Compound & Symmetry & System & Method & Volume [Å³/atom] \\
\hline
Ga$_{6}$Fe$_{6}$Tb & Immm, No. 71 & - & PBE & 14 \\
Ti$_{8}$CN$_{3}$ & P2/m, No. 10 & at 6 GPa & PBEsol & 12 \\